DFT results

| compound | system | method | remark | PE vs. resting slab + distant projectile [eV] |
|---|---|---|---|---|
| free monolayer of h-BN | one impact of a neutral 5 eV F atom, incident along the normal, on a line that passes 0.71 Å from B at the top and 0.73 Å from N at the top, slab at 0 K, at the moment of the greatest force on the projectile | HSE06 on r2SCAN geometries | not checked against measurements; one trajectory, not a mean | 2.42 |
| adsorbate-free buckled-dimer Ge(100)-p(2×2) surface | one impact of a neutral 50 eV Ar atom, normally incident on a substrate at 0 K, aimed 0.1 Å off the outermost germanium atom, along a line 0.10 Å from top-layer germanium and 1.87 Å from germanium 1.6 Å beneath the top, when the projectile experiences its largest force | r2SCAN | not checked against measurements; one trajectory, not a mean | 31.29 |